MnGaPaO5 [C2/c] / r2SCAN+U shifted to the HSE06 gap / absorption threshold for vertical transitions at α = 1 μm⁻¹: 3.66 eV / calculated absorption onset energy minus bandgap: 0.09 eV / absorption threshold for vertical transitions at α = 10 μm⁻¹: 3.81 eV / absorption coefficient at 589 nm from direct transitions: 0.00 per μm / limiting efficiency of a 0.5-micrometre-thick solar cell based on the direct absorption spectrum: 0.7 %
CaLaMnNbO6 [Pc] / r2SCAN+U shifted to the HSE06 gap / absorption threshold for vertical transitions at α = 1 μm⁻¹: 3.50 eV / calculated absorption onset energy minus bandgap: 0.09 eV / absorption threshold for vertical transitions at α = 10 μm⁻¹: 3.79 eV / absorption coefficient at 589 nm from direct transitions: 0.00 per μm / limiting efficiency of a 0.5-micrometre-thick solar cell based on the direct absorption spectrum: 1.2 %
rhombohedral Cl8In6Mn [No. 148] / r2SCAN+U+rVV10 shifted to the HSE06 gap / absorption threshold for vertical transitions at α = 1 μm⁻¹: 3.14 eV / calculated absorption onset energy minus bandgap: 0.02 eV / absorption threshold for vertical transitions at α = 10 μm⁻¹: 3.18 eV / absorption coefficient at 589 nm from direct transitions: 0.00 per μm / limiting efficiency of a 0.5-micrometre-thick solar cell based on the direct absorption spectrum: 3.1 %
Na2GdIO6 [P21/c] / r2SCAN shifted to the HSE06 gap / absorption threshold for vertical transitions at α = 1 μm⁻¹: 4.90 eV / calculated absorption onset energy minus bandgap: 0.33 eV / absorption threshold for vertical transitions at α = 10 μm⁻¹: 5.52 eV / absorption coefficient at 589 nm from direct transitions: 0.00 per μm / limiting efficiency of a 0.5-micrometre-thick solar cell based on the direct absorption spectrum: 0.0 %
monoclinic CrCuF6K [No. 14] / r2SCAN+U shifted to the HSE06 gap / absorption threshold for vertical transitions at α = 1 μm⁻¹: 4.11 eV / calculated absorption onset energy minus bandgap: 0.00 eV / absorption threshold for vertical transitions at α = 10 μm⁻¹: 4.73 eV / absorption coefficient at 589 nm from direct transitions: 0.00 per μm / limiting efficiency of a 0.5-micrometre-thick solar cell based on the direct absorption spectrum: 0.0 %
monoclinic BiBr6Li3 [No. 5] / r2SCAN+rVV10 shifted to the HSE06 gap / absorption threshold for vertical transitions at α = 1 μm⁻¹: 4.18 eV / calculated absorption onset energy minus bandgap: 0.10 eV / absorption threshold for vertical transitions at α = 10 μm⁻¹: 4.42 eV / absorption coefficient at 589 nm from direct transitions: 0.00 per μm / limiting efficiency of a 0.5-micrometre-thick solar cell based on the direct absorption spectrum: 0.0 %
monoclinic AsCeCsO5 [No. 15] / r2SCAN shifted to the HSE06 gap / absorption threshold for vertical transitions at α = 1 μm⁻¹: 4.08 eV / calculated absorption onset energy minus bandgap: 0.25 eV / absorption threshold for vertical transitions at α = 10 μm⁻¹: 4.24 eV / absorption coefficient at 589 nm from direct transitions: 0.00 per μm / limiting efficiency of a 0.5-micrometre-thick solar cell based on the direct absorption spectrum: 0.0 %
NaCo3(HPO4)2(PO4) [C2/c] / r2SCAN+U shifted to the HSE06 gap / absorption threshold for vertical transitions at α = 1 μm⁻¹: 4.94 eV / calculated absorption onset energy minus bandgap: 0.44 eV / absorption threshold for vertical transitions at α = 10 μm⁻¹: 6.73 eV / absorption coefficient at 589 nm from direct transitions: 0.00 per μm / limiting efficiency of a 0.5-micrometre-thick solar cell based on the direct absorption spectrum: 0.0 %